formula & space group & functional & remark & result & measured \\
\hline
Mg3Ru2Ag & P4/mmm & r2SCAN & - & ρ 6.505 g/cm3; average nearest-neighbor distance 2.717 angstrom; a-axis length 3.291 angstrom; unit-cell edge length c 9.027 angstrom; average distance from the Ru site to its 14 nearest neighbors 2.911 angstrom & - \\
CuAu2BiSe4 & I-42m & r2SCAN & - & ρ 7.803 g/cm3; average nearest-neighbor distance 2.481 angstrom; a-axis length 5.964 angstrom; unit-cell edge length c 11.75 angstrom; avg. distance from Cu to its 4 NNs 2.383 angstrom; avg. distance from Au to its 4 NNs 2.570 angstrom & - \\
monoclinic YSbO$_4$ & P2$_1$/c & r2SCAN & - & ρ 5.837 g/cm3; average nearest-neighbor distance 2.009 angstrom; a-axis length 5.832 angstrom; lattice parameter b 4.932 angstrom; unit-cell edge length c 5.726 angstrom; β (conventional cell) 108.4 degrees & - \\
orthorhombic K$_2$Al$_2$Po$_3$Te & Fmm2 & HSE06 & - & ρ 5.303 g/cm3; average nearest-neighbor distance 2.912 angstrom; a-axis length 7.101 angstrom; lattice parameter b 12.45 angstrom; unit-cell edge length c 12.56 angstrom; avg. distance from K to its 10 NNs 3.710 angstrom & - \\
La2Cr2O3Te2 & I4/mmm & r2SCAN & not the ground state & ρ 6.404 g/cm3; average nearest-neighbor distance 2.410 angstrom; a-axis length 4.170 angstrom; unit-cell edge length c 20.43 angstrom; average distance from the Te site to its 4 nearest neighbors 2.919 angstrom & - \\
KS & P-6m2 & HSE06 & - & ρ 1.895 g/cm3; average nearest-neighbor distance 2.689 angstrom; a-axis length 5.040 angstrom; unit-cell edge length c 5.669 angstrom; average distance from the K site to its 6 nearest neighbors 3.252 angstrom & KS (P-62m): density = 1.97 g/cm³ \\
rhombohedral BeCd$_2$ZnTe$_4$ (beryllium cadmium zinc telluride) & R3m & r2SCAN & - & ρ 5.540 g/cm3; average nearest-neighbor distance 2.645 angstrom; a-axis length 4.388 angstrom; unit-cell edge length c 43.67 angstrom; avg. 1NN shell distance (Te site) 2.689 angstrom & - \\
monoclinic MgHgCd$_2$Te$_4$ (magnesium mercury cadmium telluride) & Cm & HSE06 & - & ρ 5.699 g/cm3; average nearest-neighbor distance 2.822 angstrom; a-axis length 17.10 angstrom; lattice parameter b 4.625 angstrom; unit-cell edge length c 7.997 angstrom; β (conventional cell) 117.8 degrees & - \\
Hf2Ti3N4 & P-3m1 & r2SCAN & - & ρ 8.957 g/cm3; average nearest-neighbor distance 2.165 angstrom; a-axis length 3.098 angstrom; unit-cell edge length c 12.42 angstrom; avg. 1NN shell distance (Ti site) 2.150 angstrom & - \\
Ta3Ag & Cmmm & r2SCAN & - & ρ 15.23 g/cm3; average nearest-neighbor distance 2.802 angstrom; a-axis length 3.394 angstrom; lattice parameter b 4.458 angstrom; unit-cell edge length c 9.381 angstrom; average distance from the Ag site to its 14 nearest neighbors 3.050 angstrom & - \\
rhombohedral NaLiSe (sodium lithium selenide) & R$\bar{3}$m & HSE06 & - & ρ 2.919 g/cm3; average nearest-neighbor distance 2.648 angstrom; a-axis length 4.353 angstrom; unit-cell edge length c 22.65 angstrom; avg. 1NN shell distance (Li site) 2.601 angstrom & - \\
tetragonal Na$_2$Ca$_2$SbBi & P4mm & r2SCAN & - & ρ 3.543 g/cm3; average nearest-neighbor distance 3.119 angstrom; a-axis length 5.215 angstrom; unit-cell edge length c 7.874 angstrom; avg. 1NN shell distance (Na site) 3.110 angstrom & - \\
tetragonal Na$_3$Pd intermetallic & I4/mmm & r2SCAN & - & ρ 3.193 g/cm3; average nearest-neighbor distance 3.094 angstrom; a-axis length 5.053 angstrom; unit-cell edge length c 7.144 angstrom; average distance from the Na site to its 12 nearest neighbors 3.254 angstrom & - \\
monoclinic Au$_2$ZnSiSe$_2$Te$_2$ & C2 & PBEsol & doubtful & ρ 7.434 g/cm3; average nearest-neighbor distance 2.441 angstrom; a-axis length 13.26 angstrom; lattice parameter b 6.114 angstrom; unit-cell edge length c 5.285 angstrom; β (conventional cell) 110.1 degrees & - \\
tetragonal IrPO$_4$ & I4$_1$md & r2SCAN & - & ρ 8.405 g/cm3; average nearest-neighbor distance 1.707 angstrom; a-axis length 6.275 angstrom; unit-cell edge length c 5.764 angstrom; avg. distance from P to its 6 NNs 1.780 angstrom & - \\
VW3N4 & Amm2 & PBEsol & - & ρ 14.15 g/cm3; average nearest-neighbor distance 2.132 angstrom; a-axis length 2.825 angstrom; lattice parameter b 5.604 angstrom; unit-cell edge length c 9.765 angstrom; average distance from the V site to its 6 nearest neighbors 2.130 angstrom & - \\